Calculations on Mg at the W position in Ba3W2O9 [R-3c] (substitution level 1/4) with DD-RSH-CAM yield a computed energy gap between occupied and unoccupied states of 2.346 eV, a total spin magnetic moment of the cell of 4 μ_B and a largest atomic spin magnetic moment of 0.838 μ_B.